Calculated properties

We ran HSE06 on r2SCAN geometries on a metal with a share of the trapped electrons at an O vacancy (charge 0) in amorphous indium gallium zinc oxide with an atomic ratio of In:Ga:Zn = 2:1:3 (remark: such values missed their lab check, which had only other elements; a learned potential made the glass; some sites may ionize in a larger cell; some sites include a lasting rearrangement of the glass) and found that its absolute value of C_Q(¹¹⁵In), averaged over 8 In-occupied sites is 284 MHz, its smallest ¹¹⁵In NMR quadrupolar coupling magnitude C_Q among 8 sites where the atom in question is indium is 192 MHz, its magnitude of the ¹¹⁵In NQCC C_Q, highest of 8 In-occupied sites is 472 MHz, its standard deviation (1σ) of the magnitude of the ¹¹⁵In quadrupolar coupling constant C_Q over 8 In sites is 96 MHz, its mean magnitude of the ¹¹⁵In quadrupolar coupling constant C_Q over the 3 sites coordinated by 3 O is 320 MHz and its mean magnitude of the ¹¹⁵In quadrupolar coupling constant C_Q over the 3 sites coordinated by 5 O is 246 MHz.
We ran B2GP-PLYP-D3(BJ)//ωB97X-D3(BJ) on the gas-phase dissociative ionization e⁻ + SnCl2(OMe) → SnCl(OMe)⁺ + Cl + 2 e⁻ (remark: not checked against measurements) and found that its thermodynamic threshold (T = 0 K) is 11.09 eV.
When a single nitrogen vacancy close to the hBN/1L MoS2 heterointerface (1.8 Å into the h-BN from interface 1, total charge +2, reaction: H in the N vacancy → the vacancy + H on a nearby anion) is calculated with r2SCAN+rVV10 + harmonic transition-state theory (remark: one path at one site in one model; more than one step, with one saddle converged; only H's modes are counted; no tunnelling; not checked against measurements), the KIE (kH/kD) of the forward reaction at 125 °C is 2.1, the KIE (kH/kD) of the forward reaction at 400 °C is 1.6, the reverse-rate isotope ratio, H over D, at T = 125 °C is 4.7 and the reverse-rate isotope ratio, H over D, at T = 400 °C is 2.4.
When gaseous CrI2 (name: chromium diiodide) is calculated with r2SCAN-D4//ωB97X-D3(BJ) (remark: not checked against measurements; probably a little low, as the bonds to iodine come out too short), the EA_v is 2.59 eV.
When the gas-phase reaction Al(CH3)3 + SiCl(OSiH3)3 → Al(CH3)2Cl + Si(CH3)(OSiH3)3 (second reactant: a molecular model of a chloride; surface modeled: silica) is calculated with transition-state theory with Eckart tunneling on ωB97M-V//ωB97X-D3(BJ) (remark: not checked against measurements), the log₁₀[k∞(100 °C)/(cm³ molec⁻¹ s⁻¹)] is -27.6, the log₁₀[k∞(200 °C)/(cm³ molec⁻¹ s⁻¹)] is -25.3, the log₁₀[k∞(300 °C)/(cm³ molec⁻¹ s⁻¹)] is -23.7 and the log₁₀[k∞(400 °C)/(cm³ molec⁻¹ s⁻¹)] is -22.6.
We ran r2SCAN-D4//ωB97X-D3(BJ) on the ZrO(OH)⁻ + OH channel of dissociative attachment to ZrO(OH)2 in the gas phase (remark: not checked against measurements) and found that its thermodynamic threshold (T = 0 K) is 4.13 eV.
We ran r2SCAN+rVV10 on diffusion of the Ti self-interstitial along the coincidence interface of C54 TiSi2(001) with two sheets of graphene (matched at 1:4 surface cells, rotated by 0.1°, graphene strained by -2.8% and -3.4%, with a the shortest axis and c the longest) (remark: the same calculation in r2SCAN missed its lab check; an idealized interface; the defect's lowest form includes an antisite, and might come apart) and found that its defect segregation energy with respect to bulk TiSi2 (negative = bound) is -3.64 eV.
When gaseous Ta(SH)4 (name: tetrakis(sulfanyl)tantalum) is calculated with PBE0-D3(BJ)//ωB97X-D3(BJ) (remark: not checked against measurements), the first vertical ionization energy is 7.34 eV, the adiabatic ionization potential is 6.86 eV and the EA_v is 1.24 eV.
When the reaction O-H* + HfCp2Me2 → O-Hf(C5H5)Me2* + CpH (HfCp2Me2 = bis(cyclopentadienyl)dimethylhafnium) at a full inhibitor layer of acetylacetone (enol) (bound by Hacac + OH* → C5H7O2* + H2O; 3.3 per nm²) on amorphous HfO2 surface bearing 6.7 OH groups per nm² (1.19 nm² cell, gas at 10 Pa) is calculated with transition-state theory on r2SCAN+rVV10 (remark: not checked against measurements; from a constrained structure, not a true saddle; one patch of a glass that a learned potential made; with estimated vibrations), the lg(A/s⁻¹) for the forward reaction of the adsorbed reactant, T = 250 °C is 11.3 and the lg(k/s⁻¹) for the reaction starting from the adsorbed state, 250 °C is -28.8.
We ran scalar-relativistic r2SCAN on a single gas-phase pair of neutral F and V atoms (lowest electronic state found, spin-unrestricted) and found that its net number of unpaired electrons at 1 Å is 2, its net number of unpaired electrons at 1.1 Å is 2, its net number of unpaired electrons at 1.2 Å is 2, its net number of unpaired electrons at 1.3 Å is 4, its net number of unpaired electrons at 1.4 Å is 4 and its net number of unpaired electrons at 1.5 Å is 4.
When Zr on the C site (ZrC) in 4H-carborundum (on the 2a site with 4 Si neighbours at a mean 1.89 Å) is calculated with DD-RSH-CAM, the maximum stable charge state, q_max is 4 e and the lowest stable defect charge state is -1 e.
When the (30-32)[1-210] symmetric tilt grain boundary in AlB2-type TiB2 is calculated with PBEsol + Landauer transport (remark: the same calculation in r2SCAN missed its lab check on pure metals' clean boundaries), the area-normalized resistance is 3.00 fΩ m², the ⟨R⟩, average electron reflection probability is 50.2 % and the specific Landauer conductance (per unit area) is 0.1670 ×10¹⁵ S/m².
When an unsupported (-111) nanosheet comprising 2 cationic layers of m-Hf0.5Zr0.5O2 (P21/c) (Hf and Zr in alternate planes, bare) is calculated with r2SCAN+rVV10 (remark: not checked against measurements; the k-mesh can miss a band edge), the bulk-referenced EA on the higher-vacuum-level side of the slab is 2.78 eV and the χ (bulk CBM, lower-E_vac side) is 2.72 eV.
We ran r2SCAN+rVV10 on adsorbed H2S on bare Cu(110) (coverage 0.93 per nm², intact) and found that its E_def,surf is 0.03 eV, its distortion energy of the adsorbate, E_dist,ads is 0.00 eV, its interaction term of the adsorption energy, with adsorbate and surface in their deformed geometries is -0.80 eV, its non-local van der Waals contribution to the adsorption energy is -0.18 eV, its ΔZPE_ads is 0.06 eV and its ω_max of the adsorbate (harmonic) is 2629 cm⁻¹.
When the aqueous oxidation of the Si-Ge bond of Si(OSiH3)3-GeH3 (a cluster model of SiGe under its native oxide) by HO2⁻ (3 further explicit waters, etchant at 1 mol/L, multistep oxidation) is calculated with r2SCAN-D4/SMD//B3LYP-D4 (remark: this method missed its lab check; no saddle was found, so a constrained structure stands in for it), the Gibbs energy of activation Δ‡G for TS1 measured from the isolated reactants (formation of the Si-O bond, 25 °C) is 31.4 kJ/mol.
We ran PBE0-D3(BJ) on the gas-phase reaction ZrCl3(NEtMe) → ZrCl3 + NEtMe (remark: not checked against measurements) and found that its bond strength as the dissociation enthalpy at T = 298 K is 367.1 kJ/mol and its entropy of reaction at 298 K and 1 bar is 181 J/(mol K).
We ran r2SCAN+rVV10 on HCl on hydroxyl-covered monoclinic ZrO2 (-111) with μ1-OH, bridging OH and H2O densities of 2.3, 2.3 and 2.3 nm⁻², respectively (coverage 0.75 per nm², intact) (remark: at best metastable, as a reacted form is lower in r2SCAN+rVV10) and found that its sum of the net atomic Bader charges over the adsorbate is -0.04 e and its vacuum level shift upon adsorption is 0.16 eV.
We ran HSE06 on r2SCAN geometries on Sb on In's site at the antiphase boundary on (110) in InP [F-43m] (after sliding sideways from the ideal structure, charge 0) (remark: not checked against measurements; the reference site may not be converged) and found that its E_seg at the site nearest the fault plane, negative for binding is -0.534 eV.
When the gas-phase reaction TaF5(NCMe) → TaF5 + MeCN (NCMe: acetonitrile) is calculated with ωB97M-V//PBE0-D3(BJ) (remark: not checked against measurements), the bond strength as the dissociation enthalpy at T = 298 K is 91.3 kJ/mol, the ΔG (298 K, 1 bar) is 48 kJ/mol, the ΔG (500 K, 1 bar) is 16 kJ/mol and the ΔG (700 K, 1 bar) is -14 kJ/mol.
When the ligand transfer F* + HCOOH → HCOO* + HF, which hands HCOO to the added Al atom (originally bonded to 5 F) on α-AlF3(01-12) with one added AlF3 unit (1.92 nm² cell) is calculated with r2SCAN+rVV10 (remark: this method missed its lab check on barriers; a higher saddle may lie on the way; a lower path may exist; the barrier may be largely the molecule's release from another site; the product has a lower form), the max_(i<j) (Ej − Ei) along the reaction path, including desorption is 2.72 eV.
We ran transition-state theory on r2SCAN+rVV10 on HfCl4 adsorbed on a full inhibitor layer of 1,2,4-triazole (bound by triazole + NH2* → C2H2N3* + NH3; 3.4 per nm²) on a-Si3N4 slab terminated by NH2 (4.3 nm⁻²) and NH (4.3 nm⁻²) (1.16 nm² cell) (remark: not checked against measurements; one patch of a glass that a learned potential made; the slab has a lower form; with estimated vibrations) and found that its activation energy for molecular desorption from the Arrhenius equation at 250 °C is 1.62 eV, its log10 of the pre-exponential for desorption of the adsorbed molecule without reaction, in s⁻¹, at 250 °C is 18.1, its lg(k_des/s⁻¹), molecular desorption, T = 150 °C is -1.2, its lg(k_des/s⁻¹), molecular desorption, T = 250 °C is 2.5 and its lg(k_des/s⁻¹), molecular desorption, T = 350 °C is 5.0.
When one CH4 molecule in Si30C10O55H30 supercell representing OSG (SiCOH) with 1 terminal methyl per 3 Si (at one cell's bottleneck, centred 1.27 Å from the nearest atom of the undisturbed glass, closest contact H to H 2.01 Å) is calculated with rev-vdW-DF2 on r2SCAN+rVV10 geometries (remark: not checked against measurements; the glass is a bond-switching model), the bottleneck energy of the easiest permeation path through the glass, relative to the permeant in vacuum is 0.47 eV and the diffusion barrier (highest point on the lowest-barrier path through the glass, relative to the lowest-energy site) is 0.72 eV.
We ran RPBE ΔSCF on r2SCAN+rVV10 geometries on a surface Ru atom (bonded to H, 6 Al and 4 Ru, and to S of the adsorbate; 0.2 Å above the adsorbate-free surface's top heavy atom) beside reacted EtSH (split into C2H5S (on Ru) and H (on Ru)) on clean RuAl(110) surface (coverage 1.00 per nm²) (remark: its lab check passed, but had no case like this; other products may be lower) and found that its EB(Ru 3d5/2) − EB(substrate Ru 3d5/2) is 0.42 eV.
When gadolinium-doped ZrO2, antipolar orthorhombic phase (Pbca), 6.25% of cation sites doped, 1.56% of oxygen sites vacant as compensation (clamped to the polar phase's (111) plane at -2% biaxial strain, in its own lowest orientation, one quasi-random Zr30Gd2O63 cell) is calculated with PBEsol (remark: not checked against measurements; the polar phase is strongly distorted), the energy referenced to the polar Pca21 film is -0.7 meV per formula unit.